Calculated properties

1. GaAmTeO6 (No. 163): r²SCAN shifted to the HSE06 gap static index of refraction (electronic only) 1.88, high-frequency dielectric constant 3.54, optical constant n at 589 nm 1.92, long-wavelength Δn 0.009, birefringence at a wavelength of 589 nm 0.019, Abbe value 27